Mg₁₄YSc in P4/mmm, substitutional indium impurity at the magnesium site (next to 8 Mg), 7.14% In; PBEsol; density of states within about 0.4 eV of the Fermi level: 0.511 states/eV per atom
Hf4NbC5 in R-3m, B substituting for C (site 3 of 3), 1 in 20; r²SCAN; density of states within about 0.4 eV of the Fermi level: 0.189 states/eV per atom